DFT results

DFT (r2SCAN) run on lanarkite-type Pb2O5Se finished: heat of formation = -1.12 eV atom⁻¹